With DFT-LDA, we obtain for wurtzite AlN co-doped with Mg (8.33% of cation sites) and Ti (8.33% of cation sites) (Al₄₀Mg₄Ti₄N₄₈ SQS (one configuration), (0001) film strained biaxially by +1%, homogeneous +P to -P or reverse switching through the layered hexagonal structure) (remark: the same calculation in r2SCAN+rVV10 missed its lab check; real films switch at far lower fields) a homogeneous-switching coercive field from the path's steepest slope, forward of 22.8 MV/cm and an ideal coercive field from the steepest point of the switching energy profile, backward of 21.6 MV/cm.
Calculations on the dissociation step O₂(a) → 2 O(a) over Ru(0001) with an adlayer of 5.9 CO per nm² (surface cell area 1.02 nm²) with optB88-vdW//rev-vdW-DF2 (remark: the same calculation in rev-vdW-DF2 missed its lab check on clean surfaces' barriers; any barrier to entering the layer is left out; no saddle, as the path falls straight to the products) yield an apparent barrier along the proposed path, referenced to the gas-phase reactant of -2.21 eV.
Calculations on a Ga atom (bonded to 5 O; 2.58 Å from the defect) at an O vacancy holding two H (charge +2; as one H on metal and a hydroxyl; the missing O was bonded to 1 In, 1 Ga and 1 Zn; nearest metals Ga at 2.1 Å, Zn at 2.2 Å, In at 2.7 Å, Ga at 2.8 Å and Zn at 3.1 Å) in amorphous In-Ga-Zn-O (In:Ga:Zn = 1:4:1) with r²SCAN (remark: not checked against measurements; a learned potential made the glass; without the cell's charged background, about 0.2 eV higher per unit of positive charge; with the core hole its sign may differ) yield an initial-state Ga 1s core-level shift (CLS) from the mean Ga binding energy in the defect-free film of 0.52 eV and an initial-state Ga 1s core-level binding energy shift relative to the same atom in the defect-free structure of 0.51 eV.
With r2SCAN+rVV10, we obtain for the reaction HCl(g) → Cl(surface) + 1/2 H2(g) on initially bare In0.5Ga0.5As(110), after adsorbing 5.5 Cl per nm² (1.46 nm² cell) (remark: this method missed its lab check on metals; a rebuilt layer, which a real surface needn't reach; the alloy is an ordered stand-in) an average reaction energy from zero to this coverage of -1.00 eV.
With r²SCAN, we obtain for an In atom (bonded to 5 O; to 6 O without the defect; 2.90 Å from the defect) at an O vacancy holding one H (charge +1; as H on metal; the missing O was bonded to 4 In; nearest metals In at 2.1 Å, In at 2.1 Å, In at 2.5 Å, In at 2.9 Å and Zn at 3.7 Å) in amorphous In-Ga-Zn oxide (In:Ga:Zn = 10:1:1) (remark: such values missed their lab check, which had only other elements; a learned potential made the glass; the sign means little, as η is near 1) a ¹¹⁵In NQCC (C_Q) of 149 MHz and an asymmetry η_Q of the quadrupole coupling tensor of 0.99.
With ωB97X-D3(BJ), we obtain for the reactant complex of the gas-phase protolysis WH2Cp2 + CH3CH(CH3)OH → WH(CH3CH(CH3)O)Cp2 + H2 (singlet spin state) a H–H distance (bond formed in the reaction) of 1.93 Å and a Mayer bond index for the H-H bond formed by the reaction of 0.04.
With PBEsol at r2SCAN's lattice, we obtain for interstitial H in hexagonal La2O3 in P-3m1 (charge -1, D3d symmetry, local vibrational mode: the 2nd highest of 3) a vibrational wavenumber in the harmonic approximation using a cell with 70 sites and a single k point of 714 cm⁻¹.
With r²SCAN, we obtain for interstitial H near the interface of amorphous HfO2 on amorphous In2O3 (2.1 Å into the amorphous HfO2 from interface 1, bonded to 1 O at charge +1, bonded to 2 Hf + 1 In at charge -1) (remark: one site in one model; shallow levels aren't counted) an only stable charge state within the gap of amorphous In₂O₃ of 1 e.
With ωB97X-D3(BJ), we obtain for the gas-phase ligand exchange Mo(CH2CHCH2)Cp(CO)2 + AlI3 → MoCpI(CO)2 + Al(CH2CHCH2)I2 a Mo–C interatomic distance for the bond that reacts in the first reactant of 2.20 Å, a MBO(Mo–C) for the reacting bond in the first reactant of 1.98, a first reactant's Hirshfeld charge on molybdenum of 0.38 e, a R_Al–I (reacting bond in reactant 2) of 2.43 Å, a Mayer bond order (MBO) of the reactive Al–I bond in the second reactant of 1.29 and a Hirshfeld (stockholder) charge of aluminum in the second reactant of 0.35 e.
With r2SCAN on r2SCAN+rVV10 geometries, we obtain for reacted HBr (split into Br (on Cu) and H (on Cu)) on clean Cu(100) (areal coverage of 0.99 per square nanometer) (remark: other products may be lower) an adsorbate-modified work function of 4.61 eV.
With r2SCAN + T-matrix and Boltzmann transport, we obtain for a nickel interstitial defect (Niᵢ) in zinc-blende boron monophosphide in F-43m, No. 216 (defect charge +1, spin moment 1 μ_B, 1×10²⁰ defects per cm³, phonon-electron scattering not included) (remark: this method missed its lab check on dopants that give free carriers; leaves out scattering by the defect's spin or reorientation; sensitive to a small gap between the defect's levels) a mean defect-induced phonon scattering rate at 1.5 THz of 0.37 ns⁻¹, a mean defect-induced phonon scattering rate at 2 THz of 1.7 ns⁻¹, a mean defect-induced phonon scattering rate at 3 THz of 280 ns⁻¹, a mean defect-induced phonon scattering rate at 4 THz of 220 ns⁻¹, a mean defect-induced phonon scattering rate at 6 THz of 85 ns⁻¹ and a mean defect-induced phonon scattering rate at 8 THz of 65 ns⁻¹.
Calculations on Cl trapped at a vacancy of Nb in NbB2 in P6/mmm with PBEsol on rescaled r2SCAN geometries (remark: not checked against measurements; the real crystal is probably full of vacancies, unlike this ideal one; the small cell strains the interstitial, raising its energy) yield a log₁₀ c_v for 50% Cl trapping at 100 °C (c_v in vacancies per host atom) of -75.8, a log₁₀ c_v for 50% Cl trapping at 400 °C (c_v in vacancies per host atom) of -42.6 and a log₁₀ c_v for 50% Cl trapping at 800 °C (c_v in vacancies per host atom) of -27.2.
With r2SCAN+rVV10, we obtain for the etch step HF(g) → F (on 3 Ti) + H (on 3 Ti) (HF breaking its H-F bond) on bare TiN(111), ending in Ti (0.93 nm² cell) (remark: not checked against measurements; its electronic state is in doubt; r2SCAN+rVV10's magnetism here may be an artefact) an activation barrier relative to the adsorbed state of 0.01 eV, a transition-state energy relative to the separated reactants of -0.55 eV and a reverse reaction barrier of 3.23 eV.
Calculations on the reaction SiH₂I₂* → SiH₂I* + I* on Si-terminated TaSi₂(10-12) precovered with 7.9 CH₃O per nm² (surface cell area 1.53 nm²) with harmonic transition-state theory on r2SCAN+rVV10//rev-vdW-DF2 (remark: the same calculation in rev-vdW-DF2 missed its lab check on clean surfaces' barriers; the layer has a lower arrangement that the search missed; the surface itself rearranges; counts from the reactant's rearranged layer; the top may be too high, as its layer is in a higher form than the reactant's; the search may have missed a lower arrangement of the layer; may include a further rebuilding of the surface; the barrier may be far too high, as the top wasn't joined to the reactant; no saddle, as the path falls straight to the products; further bonds break past the saddle) yield a log10 of the reactive sticking probability at 300 °C, assuming no blocking by the layer of -12.7.
Calculations on CH₂C(C)CC(ads) on RuAl(110) with Al/Ru termination with RPBE//rev-vdW-DF2 (remark: the same calculation in rev-vdW-DF2 missed its lab check) yield a formation energy ΔE_f with respect to gaseous CH₄ and H₂ of 7.83 eV.
Calculations on a defect pair of a nitrogen atom occupying an oxygen lattice site and a lithium atom occupying a gallium lattice site (N_O–Li_Ga) in monoclinic gallium sesquioxide (charge 0, spin 1/2, on the O site with 3 Ga at a mean 1.91 Å and the Ga site with 6 O at a mean 2.00 Å, about C1 symmetry, nucleus: Li with 5 O at 1.94 to 2.22 Å, part of the defect, 2.98 Å from the atom with the most spin) with DD-PBE0 on HSE06 geometries yield a ⁷Li Fermi contact coupling A_iso of -0.13 MHz, a dipolar HFCC A_dip of ⁷Li (A∥ = A_iso + 2A_dip) of 1.10 MHz, a C_Q(⁷Li) of -0.16 MHz and a local spin population from Voronoi analysis of 0.004 electrons.
With binary-encounter-Bethe (BEB) theory on G0W0 levels//ωB97X-D3(BJ), we obtain for gaseous SiEt4 (name: tetraethylsilane) (remark: not checked against measurements) a total cross section for ionization by electron impact at 12 eV of 0.787 Å², a total cross section for ionization by electron impact at 15 eV of 3.68 Å², a total cross section for ionization by electron impact at 20 eV of 10.4 Å², a total cross section for ionization by electron impact at 30 eV of 19.9 Å², a total cross section for ionization by electron impact at 50 eV of 27.1 Å² and a total cross section for ionization by electron impact at 70 eV of 28.3 Å².
Calculations on a defect pair of a copper vacancy and a nitrogen interstitial defect (V_Cu–Nᵢ) in CuAl in C2/m, No. 12 (vacant Cu 2a site, cell choice with β = 125°) with r2SCAN + defect scattering theory (remark: not checked against measurements) yield a direction-averaged residual resistivity per atomic percent in the dilute limit of 26.1 μΩ cm per at.%, an a-axis residual resistivity per atomic percent in the dilute limit of 33.3 μΩ cm per at.%, a Δρ_0,b/c in the dilute limit of 22.6 μΩ cm per at.% and a dilute-limit defect resistivity per at.% for current along c of 20.9 μΩ cm per at.%.
With r²SCAN, we obtain for an O atom (neighbours Zn at 1.98 Å (which has 4 O), In at 2.05 Å (4 O), In at 2.22 Å (6 O); 2.28 Å from the defect) at an O vacancy (charge +2; the missing O was bonded to 3 In and 1 Zn; nearest metals Zn at 2.1 Å, In at 2.2 Å, In at 2.4 Å, In at 2.6 Å and In at 3.5 Å) in amorphous In-Ga-Zn oxide (In:Ga:Zn = 2:1:3) (remark: not checked against measurements; a learned potential made the glass; includes a lasting rearrangement of the glass; without the cell's charged background, about 0.2 eV higher per unit of positive charge; with the core hole its sign may differ) an initial-state O 1s core-level shift (CLS) from the mean O binding energy in the defect-free film of 0.64 eV and an initial-state O 1s core-level binding energy shift relative to the same atom in the defect-free structure of 1.00 eV.
Calculations on the H₂/GaN(10-10) adsorption system with a bare substrate (molecularly adsorbed at 1.01 per nm²) with r2SCAN+rVV10 (remark: not checked against measurements; at best metastable, as a reacted form is lower in r2SCAN+rVV10) yield an adsorption energy (negative if bound) of -0.18 eV.
With RPBE, we obtain for a single Ni adatom on Ir(111) with both in-plane lattice constants reduced by 3% (remark: not checked against measurements) a lowest hopping diffusion barrier of 0.194 eV.
With rev-vdW-DF2, we obtain for the band of the C-H stretch of CH3 bonded to N (the higher in wavenumber of 2 such; 2 modes per cell) at the reacting site after the step SiMe3(NMe2) → SiMe3* + NMe2* on clean InAs(110) (cell area 1.6 nm²) (remark: the product may have lower forms) an average length of the bonds undergoing the stretching vibration of 1.112 Å.
With LAK on r2SCAN geometries, we obtain for an O atom (bonded to 1 Ga and 2 Zn; to 1 Ga and 3 Zn without the defect; 3.25 Å from the defect) at two interstitial H from a split H2 (charge 0; as one H on metal and a hydroxyl; the metals nearest to either H are Zn at 1.7 Å, Zn at 1.8 Å, Ga at 2.3 Å, Zn at 2.5 Å and In at 2.7 Å) in amorphous In-Ga-Zn-O (In:Ga:Zn = 1:3:6) (remark: such values missed their lab check; a learned potential made the glass) a ¹⁷O quadrupolar coupling constant C_Q of 4.17 MHz.
With G0W0@ωB97X-D3(BJ)//ωB97X-D3(BJ), we obtain for gaseous SiMe2Br2 (name: dibromodimethylsilane) a binding energy of occupied level 7, counted from the highest, with levels of like energy grouped of 14.7 eV, a binding energy of occupied level 8, counted from the highest, with levels of like energy grouped of 15.2 eV and a binding energy of occupied level 9, counted from the highest, with levels of like energy grouped of 16.6 eV.
With r²SCAN, we obtain for a Ga atom (bonded to 6 O; 3.66 Å from the defect) at an O vacancy holding two H (charge 0; as two H on metals; the missing O was bonded to 2 In and 2 Ga; nearest metals Ga at 2.0 Å, Ga at 2.0 Å, In at 2.6 Å, In at 2.6 Å and Ga at 3.5 Å) in amorphous In-Ga oxide (In:Ga = 2:1) (remark: such values missed their lab check; a learned potential made the glass; the sign means little, as η is near 1) a gallium-71 quadrupolar coupling C_Q of 12.4 MHz and an asymmetry η_Q of the quadrupole coupling tensor of 0.98.
Calculations on an O atom (neighbours Ga at 1.81 Å (which has 4 O), In at 2.05 Å (5 O), In at 2.22 Å (7 O)) in amorphous In-Ga oxide (In:Ga = 1:2) (defect-free, quenched sample 6, 1 eV broadening, energy scale calibrated to ZnO's measured peak) with r2SCAN with a full core hole (remark: such values missed their lab check; a learned potential made the glass) yield an O K-edge onset energy (σ = 0.25 Mb) of 531.60 eV, a spectral centroid E_c of the oxygen K-edge absorption in the range 528 to 548 eV of 538.74 eV, an energy of the 1st of 4 peaks in the oxygen K-edge X-ray absorption spectrum of 533.7 eV, an energy of the 2nd of 4 peaks in the O K-edge XANES of 535.9 eV, a photon energy at the 3rd of 4 O K-edge absorption maxima of 539.5 eV and a 4th peak energy in O K-XANES (of 4 peaks) of 546.1 eV.
With optB86b-vdW on r2SCAN geometries, we obtain for vacancy-mediated migration of antimony in W (wolfram) in Im-3m, No. 229 (substitutional on the W site, paired with V_W) (remark: not checked against measurements) a migration energy for three-dimensional diffusion of 2.31 eV, a highest saddle-point energy for solute jumps, relative to the most stable solute–vacancy pair of 0.39 eV and a solute–vacancy binding enthalpy at 0 K (positive when the pair is bound) of 0.92 eV.
Calculations on one V atom on suspended single-layer 1H-WSe₂ with a vacancy cluster of one W plus its six nearest-neighbour Se atoms with r2SCAN+rVV10 (remark: not checked against measurements; the empty opening is metastable; leaving the opening costs more) yield an activation energy for penetration of the sheet from the site where it lands of 0.98 eV.
Calculations on the gas-phase dissociative electron attachment e⁻ + LaCl2(OEt) → LaCl(OEt)⁻ + Cl with B2GP-PLYP-D3(BJ)//ωB97X-D3(BJ) (remark: not checked against measurements) yield a reaction threshold energy from thermochemistry at 0 K of 4.34 eV.
With r2SCAN with semicore states, we obtain for an O atom (bonded to 2 Ga and 1 Zn at 1.84 to 2.01 Å) in amorphous Ga-Zn oxide (Ga:Zn = 5:1) (defect-free, quenched sample 5) (remark: such values missed their lab check; a learned potential made the glass) a ¹⁷O quadrupolar coupling constant C_Q of 5.58 MHz.
With TASK on r2SCAN geometries, we obtain for In2O3 (Ia-3) with Mo on 1.56% of the In sites (4.8×10²⁰ cm⁻³) (periodic array of neutral dopants, site beside 6 O, at the undoped r2SCAN lattice, site symmetry -3, no spin-orbit coupling) (remark: not checked against measurements; another form is close in energy, and other methods may prefer it; dopant states pin the Fermi level, so the carrier count is an estimate) a doping-induced conduction band edge shift ΔE_c for the lowest split level (majority spin) of -0.090 eV, a lowest majority-spin CBM sublevel spectral weight of 31 %, a doping-induced shift of the second-lowest sublevel of the split conduction band edge (majority spin) of 0.080 eV and a w_2 of the split conduction band minimum (majority spin) of 68 %.
Calculations on the reaction Al(Me-amd)Cl2* → AlCl2* + Me-amd* on Al-terminated Ni2Al3(10-11) (Me-amd: N,N'-dimethylacetamidinate) with harmonic transition-state theory on RPBE//rev-vdW-DF2 (remark: the barrier may be far too high, as the path may not begin at the reactant's lowest pose) yield a base-10 logarithm of the forward reaction rate constant in s⁻¹ at 200 °C of 13.0, a base-10 logarithm of the forward reaction rate constant in s⁻¹ at 300 °C of 13.1, a base-10 logarithm of the forward reaction rate constant in s⁻¹ at 400 °C of 13.1, a base-10 logarithm of the per-site reverse rate constant in s⁻¹ at 300 °C and unit coverages of 5.6 and a log10 of the reactive sticking probability at 300 °C of -2.2.